First-principles data

r²SCAN+U gives Ru2NiBaO8 [C2/m, monoclinic] a net magnetic moment μ of 0.00 μ_B/atom.
r2SCAN gives Mn2RuSi [Pmm2] a net magnetic moment μ of 0.00 μ_B/atom.